Computed values

[LDA] LaAuS2 (Pmma) (remark: doubtful: the gap is so narrow that the bands may be crossed or inverted): calculated band gap = 0.02 eV
[GGA-PBEsol] Ba3MgO4 (barium magnesium oxide) (Pmmm, orthorhombic): formation energy = -2.34 eV/atom